With r2SCAN meta-GGA, we obtain for Ta₃Nb₃As₃Sb₂P (C2) (under biaxial strain of -1.5% in the (001) plane) a total energy per atom referenced to zero strain of 10.19 meV atom⁻¹ and an average in-plane stress (σ_xx + σ_yy)/2 (tensile > 0) of -6.092 GPa.
Calculations on YScAlN3 (P3m1) (+1.6% uniaxial strain along [1-100]) with rev-vdW-DF2 yield a total energy per atom referenced to zero strain of 2.309 meV atom⁻¹ and a uniaxial stress (tension positive) of 4.060 GPa.
Calculations on ordered AgGaS₀.₅Se₁.₅ (C2) (under biaxial strain of -0.8% in the (001) plane) with DFT (PBEsol) yield a total energy per atom referenced to zero strain of 0.699 meV atom⁻¹ and an average in-plane stress (σ_xx + σ_yy)/2 (tensile > 0) of -0.596 GPa.
With DFT (PBEsol), we obtain for MgZn₅S₃Se₃ (P3m1) (under biaxial strain of +2.4% in the (0001) plane) a total energy per atom referenced to zero strain of 9.562 meV atom⁻¹ and an average in-plane stress (σ_xx + σ_yy)/2 (tensile > 0) of 2.898 GPa.
Calculations on ordered In₀.₂Ga₀.₈P₀.₄As₀.₆ (R3m) (under biaxial strain of -2.4% in the (0001) plane) with r2SCAN meta-GGA yield a total energy per atom referenced to zero strain of 14.55 meV atom⁻¹ and an average in-plane stress (σ_xx + σ_yy)/2 (tensile > 0) of -4.426 GPa.
Calculations on LiScC (F4̄3m) (uniaxial strain ε = -2% along [111]) with r2SCAN meta-GGA yield a total energy per atom referenced to zero strain of 2.175 meV atom⁻¹ and a uniaxial stress (tension positive) of -2.672 GPa.
With r2SCAN meta-GGA, we obtain for Ti2PtNiGe2 (R3m) (-2% uniaxial strain along [0001]) a total energy per atom referenced to zero strain of 4.899 meV atom⁻¹ and a uniaxial stress (tension positive) of -4.859 GPa.
With DFT (PBEsol), we obtain for ordered Sc₀.₂In₀.₆Ga₀.₂N (R3m) (under biaxial strain of -1.5% in the (0001) plane) a total energy per atom referenced to zero strain of 5.854 meV atom⁻¹ and an average in-plane stress (σ_xx + σ_yy)/2 (tensile > 0) of -4.419 GPa.
Calculations on GaPSSe₃ (P1) (under biaxial strain of +1% in the (001) plane) with r2SCAN meta-GGA yield a total energy per atom referenced to zero strain of 0.320 meV atom⁻¹ and an average in-plane stress (σ_xx + σ_yy)/2 (tensile > 0) of 0.196 GPa.
With r2SCAN meta-GGA, we obtain for Ba₄As₂HBr (R3̄m) (+3% biaxial (0001) strain at constant perpendicular cell length) a total energy per atom referenced to zero strain of 12.81 meV atom⁻¹ and an average in-plane stress (σ_xx + σ_yy)/2 (tensile > 0) of 1.820 GPa.
With DFT (PBEsol), we obtain for ordered Sn₀.₅Ge₀.₅S₂ (I4̄) (under biaxial strain of +1.5% in the (100) plane) a total energy per atom referenced to zero strain of 1.532 meV atom⁻¹ and an average in-plane stress (σ_xx + σ_yy)/2 (tensile > 0) of 0.624 GPa.
Calculations on CaWO₄ (P2/c) (under biaxial strain of +0.8% in the (100) plane) with DFT (PBEsol) yield a total energy per atom referenced to zero strain of 0.811 meV atom⁻¹ and an average in-plane stress (σ_xx + σ_yy)/2 (tensile > 0) of 1.266 GPa.
With SevenNet-l3i5 (machine-learned potential), we obtain for Lu₂OSeF₂ (R3̄m) (under biaxial strain of +1% in the (112̄0) plane) a total energy per atom referenced to zero strain of 1.419 meV atom⁻¹ and an average in-plane stress (σ_xx + σ_yy)/2 (tensile > 0) of 1.500 GPa.
Calculations on ZrSnPtS₆ (P3m1) (shear strain of +2.25% between the [112̄0] and [11̄00] directions) with r2SCAN+D3(BJ) yield a total energy per atom referenced to zero strain of 2.056 meV atom⁻¹ and a tangential stress of 1.370 GPa.
Calculations on ordered Mg₀.₂Zn₀.₈Se (I4̄m2) (under biaxial strain of -1.5% in the (001) plane) with PET-MAD-S 1.6 (machine-learned potential) yield a total energy per atom referenced to zero strain of 2.518 meV atom⁻¹ and an average in-plane stress (σ_xx + σ_yy)/2 (tensile > 0) of -1.166 GPa.
Calculations on BeSe (P42/mnm) (+2% uniaxial strain along [001], other dimensions held) with PET-MAD-S 1.6 (machine-learned potential) yield a total energy per atom referenced to zero strain of 3.533 meV atom⁻¹ and a uniaxial stress (tension positive) of 3.042 GPa.